Simulation summary

A sheet of InBr was studied in revPBE, where its ionization potential equals 5.11 eV.
Within DFT (LDA), a sheet of HfZrN2I2 (remark: doubtful) is found to have an ionization potential of 5.09 eV.
A nanosheet of ordered Hf₀.₅Ti₀.₅S₂ (under an in-plane biaxial strain of +2%) was studied in DFT-PBEsol, where its ionization potential equals 6.27 eV.
Within AM05, a nanosheet of NbSeI₂ is found to have an ionization potential of 4.96 eV.
Within SCAN, a nanosheet of germanium(IV) sulfide is found to have an ionization potential of 5.95 eV.
Within HSEsol, a nanosheet of ordered Sn₀.₅Ge₀.₅S (remark: doubtful) is found to have an ionization potential of 5.61 eV.
A nanosheet of PbHgBr₄ (at the lattice parameters of CdHgBr₄) was studied in HSE06@PBE, where its ionization potential equals 7.02 eV.
A nanosheet of ordered GeS₀.₅Se₀.₅ was studied in DFT-PBEsol, where its ionization potential equals 4.41 eV.
Within DFT-PBEsol, a nanosheet of PbSn₃O₄ (uniaxial strain of -1.2% parallel to the shortest primitive vector) (remark: doubtful) is found to have an ionization potential of 4.69 eV.
A nanosheet of gallium(II) telluride (under an in-plane biaxial strain of -2.4%) was studied in DFT (LDA), where its ionization potential equals 5.30 eV.
A nanosheet of GeBi₂Te₄ was studied in DFT-PBEsol (remark: doubtful), where its ionization potential equals 5.22 eV.
Within PW91, a nanosheet of GeSSe (remark: doubtful) is found to have an ionization potential of 5.59 eV.
A nanosheet of MoSSe (under an in-plane biaxial strain of -1%) was studied in DFT-PBEsol (remark: doubtful), where its ionization potential equals 5.27 eV.
Within DFT-PBEsol, a nanosheet of VReS₄ is found to have an ionization potential of 5.69 eV.
A sheet of GeTe was studied in DFT-r2SCAN, where its ionization potential equals 4.33 eV.
Within revPBE, a sheet of HfSnSiGeTe8 (remark: doubtful) is found to have an ionization potential of 4.59 eV.